Q: What does GGA-PBEsol give for Hf-site Mo (MoHf) in HfZr3C4 (Cmmm, no. 65) (under -2.4% of biaxial strain in the (110) plane, 1 in 4)?
A: The average DOS within approximately ±0.4 eV of the Fermi level is 0.222 states/eV per atom.

Task: estimate the GGA-PBEsol result for V3W (Fm-3m).
Answer: average DOS within approximately ±0.4 eV of the Fermi level 1.250 states/eV per atom, ħω_p (directional average) 8.000 eV, ρ0λ averaged over transport directions 4.141 10⁻¹⁶ Ω m² and ΔH_mix from the Im-3m end members V and W -44.68 meV per atom

Task: estimate the LDA result for Fe4AlGeO8 (F-43m).
Answer: average DOS within approximately ±0.4 eV of the Fermi level 0.431 states/eV per atom, spin polarisation in the vicinity of the Fermi level -89.23 % and largest on-site spin moment 3.481 μ_B

Task: estimate the r²SCAN result for MgAl (P2/m).
Answer: average DOS within approximately ±0.4 eV of the Fermi level 0.405 states/eV per atom